Calculations on an O atom (bonded to 2 Ga and 1 Zn at 1.83 to 2.01 Å) in amorphous InGaZnO4 of low density (5.53 g/cm³) (defect-free, quenched sample 1) with r2SCAN (remark: such values missed their lab check; a learned potential made the glass) yield a C_Q(¹⁷O) of 5.34 MHz and a quadrupolar asymmetry parameter η$_Q$ of 0.64.